Q: What does r2SCAN + one-dimensional multiphonon theory with HSE06 coupling give for an interstitial Au atom (Au(i)) in 4H-SiC (P6_3mc, No. 186) (net spin 0 μB at charge +1 and 1 μB at charge 0, in a metastable form at charge +1) (remark: one charge is never the lowest (negative U); depends on where the coupling is taken; such values missed their lab check badly, and real capture can be far faster)?
A: The direct multiphonon capture cross-section at 300 K (hole capture at charge 0) is 9.1e-19 cm².

Task: estimate the DD-r2SCAN + one-dimensional multiphonon theory with HSE06 coupling result for an interstitial Ir atom (Ir(i)) in GaN (net spin 1 μB at charge 0 and 0 μB at charge -1) (remark: other routes probably dominate; such values missed their lab check badly, and real capture can be far faster).
Answer: direct multiphonon capture cross-section at 300 K (electron capture at charge 0) 1.4e-17 cm²

Task: estimate the r2SCAN + one-dimensional multiphonon theory with HSE06 coupling result for a vacant O site adjacent to Al replacing Zn (VO–AlZn) in InGaZnO4 (P2/m, No. 10) (with its cations ordered, on the O site with 2 Ga + 2 Zn neighbours at a mean 2.03 Å, net spin 1 μB at charge +2 and 0 μB at charge +1, in a metastable form at charge +2) (remark: one charge is never the lowest (negative U); the pair isn't bound at some charges; depends on where the coupling is taken; such values missed their lab check badly, and real capture can be far faster).
Answer: direct multiphonon capture cross-section at 300 K (hole capture at charge +1) 2.1e-19 cm²

Task: estimate the DD-r2SCAN + one-dimensional multiphonon theory with HSE06 coupling result for Sb replacing Si (SbSi) in beta-Si3N4 (net spin 1 μB at charge 0 and 0 μB at charge -1, in a metastable form at charge -1) (remark: one charge is never the lowest (negative U); depends on where the coupling is taken; such values missed their lab check badly, and real capture can be far faster).
Answer: direct multiphonon capture cross-section at 300 K (electron capture at charge 0) 3.4e-18 cm²

Q: What does DD-r2SCAN + one-dimensional multiphonon theory with HSE06 coupling give for interstitial O in monoclinic HfO2 (P21/c) (net spin 0 μB at charge +2 and 1 μB at charge +1) (remark: a lower electronic state was found; the host also self-traps holes; such values missed their lab check badly, and real capture can be far faster)?
A: The direct multiphonon capture cross-section at 300 K (hole capture at charge +1) is 1.2e-18 cm².

Q: What does r2SCAN + one-dimensional multiphonon theory with HSE06 coupling give for Ru replacing Zr (RuZr) in baddeleyite (ZrO2) (net spin 2 μB at charge 0 and 1 μB at charge -1) (remark: from an extrapolated curve; such values missed their lab check badly, and real capture can be far faster)?
A: The direct multiphonon capture cross-section at 300 K (electron capture at charge 0) is 1.2e-18 cm².

Task: estimate the HISS + one-dimensional multiphonon theory with HSE06 coupling result for As replacing O (AsO) in quartz (SiO2) (P3_221, No. 154) (net spin 1 μB at charge 0 and 0 μB at charge -1) (remark: a lower state was found; depends on where the coupling is taken; such values missed their lab check badly, and real capture can be far faster).
Answer: direct multiphonon capture cross-section at 300 K (electron capture at charge 0) 8.4e-23 cm²